PBEsol run on Ir3Ru intermetallic (P4/mmm, #123) finished: ρ(300 K) = 5.8 μΩ cm